Computed values

amorphous Ge29As21Te42Se8 / r2SCAN+rVV10 (remark: a learned potential made the glass; its conductivities tend to be high) / Cahill-Watson-Pohl minimum thermal conductivity at T = 300 K: 0.27 W/(m·K) / Cahill–Pohl κ_min in the high-temperature limit: 0.28 W/(m·K) / compressional wave velocity: 2.38 km/s / transverse sound velocity vt: 1.29 km/s
amorphous Ge44Si21Te23Se12 / r2SCAN+rVV10 (remark: a learned potential made the glass) / harmonic vibrational heat capacity per unit mass at 100 K: 0.203 J/(g K) / harmonic vibrational heat capacity per unit mass at 150 K: 0.250 J/(g K) / harmonic vibrational heat capacity per unit mass at 200 K: 0.276 J/(g K) / harmonic vibrational heat capacity per unit mass at 250 K: 0.291 J/(g K) / harmonic vibrational heat capacity per unit mass at 300 K: 0.300 J/(g K) / harmonic vibrational heat capacity per unit mass at 400 K: 0.311 J/(g K)
melt-quenched amorphous (HfO₂)₀.₈₅₇(Lu₂O₃)₀.₁₄₃ / r2SCAN+rVV10 (remark: a learned potential made the glass) / material density: 9.401 g/cc / modulus of elasticity: 136.865 GPa / average cation coordination number: 6.260 / mean bond length ⟨d⟩: 2.132 Å / formation energy E_f: -3.744 eV per atom
melt-quenched amorphous Ge₄₂Se₅₈ / r2SCAN+rVV10 (remark: a learned potential made the glass) / harmonic vibrational heat capacity per unit mass at 100 K: 0.225 J/(g K) / harmonic vibrational heat capacity per unit mass at 150 K: 0.270 J/(g K) / harmonic vibrational heat capacity per unit mass at 200 K: 0.292 J/(g K) / harmonic vibrational heat capacity per unit mass at 250 K: 0.303 J/(g K) / harmonic vibrational heat capacity per unit mass at 300 K: 0.310 J/(g K) / harmonic vibrational heat capacity per unit mass at 400 K: 0.317 J/(g K)